PET-MAD, by classical dynamics at 300 K run on Hf₂Co₃Si (P6₃/mmc), temperature: 1600 finished: coefficient of linear thermal expansion (CLTE) at 300 K from MD simulations using a universal machine-learning potential = 9.1 ×10⁻⁶ K⁻¹
PET-MAD, by classical dynamics at 300 K run on LaTa3WO12 (Pm), temperature: 1200 finished: coefficient of linear thermal expansion (CLTE) at 300 K from MD simulations using a universal machine-learning potential = 6.3 ×10⁻⁶ K⁻¹
PET-OMat, by classical dynamics at 300 K run on NpNiB4 (Pbam), temperature: 1600 finished: coefficient of linear thermal expansion (CLTE) at 300 K from MD simulations using a universal machine-learning potential = 10.7 ×10⁻⁶ K⁻¹
PET-OMat, by classical dynamics at 300 K run on BaMo₂O₄ (P2₁/m), temperature: 1600 finished: coefficient of linear thermal expansion (CLTE) at 300 K from MD simulations using a universal machine-learning potential = 11.1 ×10⁻⁶ K⁻¹
PET-OMat, by classical dynamics at 300 K run on Th₂UO₆ (P3̄m1), temperature: 2400 finished: coefficient of linear thermal expansion (CLTE) at 300 K from MD simulations using a universal machine-learning potential = 11.8 ×10⁻⁶ K⁻¹
PET-OMat, by classical dynamics at 300 K run on Rb₃GdF₆ (I4/m), temperature: 1200 finished: coefficient of linear thermal expansion (CLTE) at 300 K from MD simulations using a universal machine-learning potential = 31.0 ×10⁻⁶ K⁻¹
PET-MAD, by classical dynamics at 300 K run on α-lithium metaaluminate (R3̄m), temperature: 3200 finished: coefficient of linear thermal expansion (CLTE) at 300 K from MD simulations using a universal machine-learning potential = 17.9 ×10⁻⁶ K⁻¹
PET-MAD, by classical dynamics at 300 K run on AgScHf₂O₆ (P2/m), temperature: 800 finished: coefficient of linear thermal expansion (CLTE) at 300 K from MD simulations using a universal machine-learning potential = 5.6 ×10⁻⁶ K⁻¹
PET-MAD, by classical dynamics at 300 K run on CdGeO₃ (cadmium metagermanate) (I4̄), temperature: 800 finished: coefficient of linear thermal expansion (CLTE) at 300 K from MD simulations using a universal machine-learning potential = 4.1 ×10⁻⁶ K⁻¹
PET-OMat, by classical dynamics at 300 K run on CeIr₂B₂ (Fddd), temperature: 1200 finished: coefficient of linear thermal expansion (CLTE) at 300 K from MD simulations using a universal machine-learning potential = 7.3 ×10⁻⁶ K⁻¹
PET-OMat, by classical dynamics at 300 K run on ThVO₄ (I4₁/amd), temperature: 1200 finished: coefficient of linear thermal expansion (CLTE) at 300 K from MD simulations using a universal machine-learning potential = 4.0 ×10⁻⁶ K⁻¹
PET-MAD, by classical dynamics at 300 K run on NiAlGe (F4̄3m), temperature: 1200 finished: coefficient of linear thermal expansion (CLTE) at 300 K from MD simulations using a universal machine-learning potential = 12.4 ×10⁻⁶ K⁻¹
PET-MAD, by classical dynamics at 300 K run on LuPtSn (F4̄3m), temperature: 1200 finished: coefficient of linear thermal expansion (CLTE) at 300 K from MD simulations using a universal machine-learning potential = 10.5 ×10⁻⁶ K⁻¹
PET-MAD, by classical dynamics at 300 K run on ZrIrSi (Pnma), temperature: 1600 finished: coefficient of linear thermal expansion (CLTE) at 300 K from MD simulations using a universal machine-learning potential = 8.4 ×10⁻⁶ K⁻¹
PET-OMat, by classical dynamics at 300 K run on U₄BC₃ (C2/m), temperature: 1600 finished: coefficient of linear thermal expansion (CLTE) at 300 K from MD simulations using a universal machine-learning potential = 6.7 ×10⁻⁶ K⁻¹
PET-OMat, by classical dynamics at 300 K run on U₂Si (C2/m), temperature: 1200 finished: coefficient of linear thermal expansion (CLTE) at 300 K from MD simulations using a universal machine-learning potential = 7.5 ×10⁻⁶ K⁻¹
PET-OMat, by classical dynamics at 300 K run on GdRh₂GeSi (I4mm), temperature: 1200 finished: coefficient of linear thermal expansion (CLTE) at 300 K from MD simulations using a universal machine-learning potential = 11.0 ×10⁻⁶ K⁻¹
PET-MAD, by classical dynamics at 300 K run on BaCa₂Lu₂O₆ (Cmcm), temperature: 2400 finished: coefficient of linear thermal expansion (CLTE) at 300 K from MD simulations using a universal machine-learning potential = 13.3 ×10⁻⁶ K⁻¹
PET-MAD, by classical dynamics at 300 K run on YPtSi₂ (Immm), temperature: 1200 finished: coefficient of linear thermal expansion (CLTE) at 300 K from MD simulations using a universal machine-learning potential = 9.5 ×10⁻⁶ K⁻¹
PET-MAD, by classical dynamics at 300 K run on SnGe2O6 (P42/mnm), temperature: 1600 finished: coefficient of linear thermal expansion (CLTE) at 300 K from MD simulations using a universal machine-learning potential = 8.1 ×10⁻⁶ K⁻¹